compound, case, method, remark, result
amorphous InGaZnO4 (cooled at 3 K/ps), "O atom (bonded to 1 In and 2 Ga; to 2 In and 2 Ga without the defect; 3.31 Å from the defect) at an O vacancy (charge +2; the missing O was bonded to 3 Ga; nearest metals Ga at 1.6 Å, Ga at 2.1 Å, Ga at 2.7 Å, Ga at 2.7 Å and In at 3.2 Å)", LAK on r2SCAN geometries, such values missed their lab check; a learned potential made the glass; includes a lasting rearrangement of the glass, ¹⁷O C_Q 3.15 MHz
a-In-Ga-O (cation ratio In:Ga = 2:1), "O atom (bonded to 4 In; 2.93 Å from the defect) at interstitial H (charge -1; as H on metal; nearest metals In at 1.7 Å, In at 2.7 Å, In at 2.9 Å, In at 3.3 Å and In at 3.4 Å)", HSE06 on r2SCAN geometries, such values missed their lab check; a learned potential made the glass; usually not the lowest form at this charge; includes a lasting rearrangement of the glass, ¹⁷O C_Q -3.79 MHz
amorphous InGaZnO_x (In/Ga/Zn molar ratio 2/1/3), "O atom (bonded to 1 In and 3 Zn; 2.93 Å from the defect) at an O vacancy with one H 2.6 Å away (charge -1; as H on metal; the missing O was bonded to 3 In and 1 Zn; the metals nearest to the vacant site are In at 1.8 Å, Zn at 2.3 Å, In at 2.3 Å, In at 2.6 Å and Zn at 2.8 Å)", HSE06 on r2SCAN geometries, "such values missed their lab check; a learned potential made the glass; it may ionize in a larger cell; metals trap two of the electrons, and in HSE06 such forms are almost never as stable as charge +1; the sign means little, as η is near 1", ¹⁷O C_Q 2.44 MHz
amorphous InGaZnO_x (In/Ga/Zn molar ratio 10/1/1), "O atom (bonded to 3 In; 2.60 Å from the defect) at interstitial H (charge +1; as a hydroxyl; nearest metals In at 2.7 Å, In at 2.7 Å, In at 2.7 Å, In at 3.2 Å and In at 3.2 Å)", r2SCAN, "such values missed their lab check; a learned potential made the glass; the structure isn't a minimum in HSE06; the sign means little, as η is near 1", ¹⁷O C_Q -4.22 MHz; quadrupolar asymmetry 0.99
amorphous Ga-Zn oxide (Ga:Zn = 2:1), "O atom (bonded to 3 Ga at 1.81 to 1.95 Å), defect-free, quenched sample 3", HSE06 on r2SCAN geometries, such values missed their lab check; a learned potential made the glass, ¹⁷O C_Q 4.20 MHz
amorphous InGaZnO_x (In/Ga/Zn molar ratio 3/2/1), "O atom (bonded to 1 In and 2 Ga; 3.90 Å from the defect) at interstitial H (charge +1; as a hydroxyl; nearest metals Zn at 2.4 Å, In at 2.6 Å, Zn at 2.8 Å, Ga at 3.2 Å and Ga at 3.4 Å)", LAK on r2SCAN geometries, such values missed their lab check; a learned potential made the glass, ¹⁷O C_Q 4.42 MHz
amorphous InGaZnO_x (In/Ga/Zn molar ratio 2/3/1), "O atom (bonded to 1 In, 1 Ga and 1 Zn; 2.56 Å from the defect) at interstitial H (charge +1; as a hydroxyl; nearest metals Zn at 2.5 Å, Ga at 2.6 Å, In at 2.6 Å, In at 2.7 Å and In at 2.7 Å)", r2SCAN, such values missed their lab check; a learned potential made the glass, ¹⁷O C_Q 5.19 MHz; quadrupolar asymmetry 0.41
amorphous InGaZnO_x (In/Ga/Zn molar ratio 1/1/2), "O atom (bonded to 2 In, 1 Ga and 1 Zn; 3.38 Å from the defect) at interstitial H (charge +1; as a hydroxyl; nearest metals Ga at 2.4 Å, Zn at 2.5 Å, Ga at 2.7 Å, Zn at 2.8 Å and In at 2.9 Å)", LAK on r2SCAN geometries, such values missed their lab check; a learned potential made the glass, ¹⁷O C_Q -2.74 MHz
a-In-Ga-O (cation ratio In:Ga = 1:5), "O atom (bonded to 1 In and 2 Ga; to 1 In and 3 Ga without the defect; 3.29 Å from the defect) at an O vacancy (charge 0; the missing O was bonded to 3 Ga; nearest metals Ga at 1.9 Å, Ga at 2.2 Å, Ga at 2.4 Å, Ga at 2.6 Å and Ga at 3.9 Å)", HSE06 on r2SCAN geometries, such values missed their lab check; a learned potential made the glass, ¹⁷O C_Q 3.82 MHz
amorphous InGaZnO_x (In/Ga/Zn molar ratio 2/1/1), "O atom (bonded to 3 In; 3.16 Å from the defect) at an O vacancy with one H 2.6 Å away (charge -1; as H on metal; the missing O was bonded to 2 In and 2 Zn; the metals nearest to the vacant site are Zn at 1.6 Å, In at 1.9 Å, In at 2.1 Å, Zn at 2.5 Å and Zn at 3.5 Å)", LAK on r2SCAN geometries, "such values missed their lab check; a learned potential made the glass; metals trap two of the electrons, and in HSE06 such forms are almost never as stable as charge +1", ¹⁷O C_Q 4.37 MHz
amorphous Ga-Zn oxide (Ga:Zn = 1:2), "O atom (bonded to 1 Ga and 3 Zn; 2.73 Å from the defect) at interstitial H (charge -1; as H on metal; nearest metals Zn at 1.6 Å, Zn at 1.7 Å, Zn at 2.3 Å, Zn at 2.5 Å and Ga at 2.9 Å)", r2SCAN, such values missed their lab check; a learned potential made the glass; usually not the lowest form at this charge, ¹⁷O C_Q -2.85 MHz; quadrupolar asymmetry 0.49
a-Ga-Zn-O (cation ratio Ga:Zn = 5:1), "O atom (bonded to 3 Ga; 2.81 Å from the defect) at an O vacancy with one H 2.2 Å away (charge -1; as H on metal; the missing O was bonded to 2 Ga and 1 Zn; the metals nearest to the vacant site are Ga at 1.4 Å, Ga at 1.6 Å, Zn at 2.4 Å, Ga at 2.7 Å and Zn at 3.1 Å)", r2SCAN, such values missed their lab check; a learned potential made the glass; metals trap two of the electrons, ¹⁷O C_Q 5.30 MHz; quadrupolar asymmetry 0.37
amorphous InGaZnO_x (In/Ga/Zn molar ratio 1/3/6), "O atom (bonded to 1 In and 3 Zn at 1.92 to 2.24 Å), defect-free, quenched sample 5", HSE06 on r2SCAN geometries, such values missed their lab check; a learned potential made the glass, ¹⁷O C_Q -2.26 MHz
a-In-Ga-O (cation ratio In:Ga = 1:2), "O atom (bonded to 1 In and 2 Ga at 1.80 to 2.21 Å), defect-free, quenched sample 6", HSE06 on r2SCAN geometries, "such values missed their lab check; a learned potential made the glass; the sign means little, as η is near 1", ¹⁷O C_Q -5.11 MHz
amorphous InGaZnO_x (In/Ga/Zn molar ratio 1/4/1), "O atom (bonded to 1 In, 1 Ga and 1 Zn; 2.91 Å from the defect) at an O vacancy holding one H (charge -1; as H on metal; the missing O was bonded to 3 Ga; nearest metals Ga at 1.7 Å, Ga at 1.7 Å, Ga at 1.7 Å, Ga at 3.5 Å and Ga at 3.7 Å)", r2SCAN, "such values missed their lab check; a learned potential made the glass; metals trap two of the electrons, and in HSE06 such forms are almost never as stable as charge +1; the sign means little, as η is near 1", ¹⁷O C_Q -4.58 MHz; quadrupolar asymmetry 0.96
a-Ga-Zn-O (cation ratio Ga:Zn = 1:1), "O atom (neighbours Ga at 1.93 Å (which has 4 O), Zn at 1.94 Å (4 O), Ga at 2.00 Å (3 O), Zn at 2.07 Å (4 O); 1.7 Å from the defect) at an O vacancy (charge 0; the missing O was bonded to 2 Ga and 1 Zn; nearest metals Ga at 1.4 Å, Zn at 1.8 Å, Ga at 2.0 Å, Zn at 3.1 Å and Zn at 3.2 Å)", HSE06 on r2SCAN geometries, such values missed their lab check; a learned potential made the glass, ¹⁷O C_Q -1.39 MHz; quadrupolar asymmetry 0.77
a-In-Zn-O (cation ratio In:Zn = 1:2), "O atom (bonded to 1 In and 3 Zn; 2.99 Å from the defect) at interstitial H (charge -1; as H on metal; nearest metals Zn at 1.7 Å, In at 2.0 Å, Zn at 2.7 Å, In at 2.8 Å and Zn at 2.9 Å)", r2SCAN, such values missed their lab check; a learned potential made the glass; usually not the lowest form at this charge; includes a lasting rearrangement of the glass, ¹⁷O C_Q -2.45 MHz; quadrupolar asymmetry 0.79
a-Ga-Zn-O (cation ratio Ga:Zn = 1:5), "O atom (bonded to 3 Ga at 1.86 to 2.11 Å), defect-free, quenched sample 6", r2SCAN, such values missed their lab check; a learned potential made the glass, ¹⁷O C_Q 3.91 MHz; quadrupolar asymmetry 0.72
amorphous Ga2O3, "O atom (bonded to 3 Ga; 2.62 Å from the defect) at an O vacancy holding one H (charge +1; as H on metal; the missing O was bonded to 3 Ga; nearest metals Ga at 1.9 Å, Ga at 2.1 Å, Ga at 2.1 Å, Ga at 3.0 Å and Ga at 3.2 Å)", HSE06 on r2SCAN geometries, such values missed their lab check; a learned potential made the glass, ¹⁷O C_Q 5.52 MHz
a-In-Zn-O (cation ratio In:Zn = 1:5), "O atom (bonded to 4 Zn; 3.06 Å from the defect) (the higher in coupling of 2 such) at an O vacancy holding one H (charge -1; as H on metal; the missing O was bonded to 2 In and 2 Zn; nearest metals Zn at 1.8 Å, Zn at 2.0 Å, In at 2.3 Å, In at 2.7 Å and Zn at 3.4 Å)", HSE06 on r2SCAN geometries, "such values missed their lab check; a learned potential made the glass; it may ionize in a larger cell; metals trap two of the electrons, and in HSE06 such forms are almost never as stable as charge +1", ¹⁷O C_Q -0.64 MHz
amorphous InGaZnO_x (In/Ga/Zn molar ratio 3/1/1), "O atom (bonded to 3 In; 3.76 Å from the defect) at interstitial H (charge -1; as H on metal; nearest metals Zn at 1.6 Å, Ga at 1.8 Å, In at 3.1 Å, In at 3.3 Å and In at 3.3 Å)", HSE06 on r2SCAN geometries, such values missed their lab check; a learned potential made the glass; usually not the lowest form at this charge, ¹⁷O C_Q 6.05 MHz
amorphous InGaZnO_x (In/Ga/Zn molar ratio 3/1/2), "O atom (bonded to 2 In, 1 Ga and 1 Zn; 3.84 Å from the defect) at an O vacancy holding one H (charge -1; as H on metal; the missing O was bonded to 1 In and 3 Zn; nearest metals Zn at 1.7 Å, Zn at 1.9 Å, In at 2.0 Å, Zn at 2.1 Å and Zn at 3.3 Å)", r2SCAN, "such values missed their lab check; a learned potential made the glass; it may ionize in a larger cell; metals trap two of the electrons, and in HSE06 such forms are almost never as stable as charge +1", ¹⁷O C_Q 2.87 MHz; quadrupolar asymmetry 0.27
In2O3 in the amorphous phase, "O atom (bonded to 4 In; 3.05 Å from the defect) at interstitial H (charge +1; as a hydroxyl; nearest metals In at 2.4 Å, In at 2.7 Å, In at 2.8 Å, In at 2.9 Å and In at 3.7 Å)", r2SCAN, such values missed their lab check; a learned potential made the glass, ¹⁷O C_Q -4.07 MHz; quadrupolar asymmetry 0.53
amorphous InGaZnO_x (In/Ga/Zn molar ratio 1/2/1), "O atom (bonded to 2 Ga and 1 Zn at 1.78 to 1.94 Å), defect-free, quenched sample 5", HSE06 on r2SCAN geometries, such values missed their lab check; a learned potential made the glass, ¹⁷O C_Q 4.86 MHz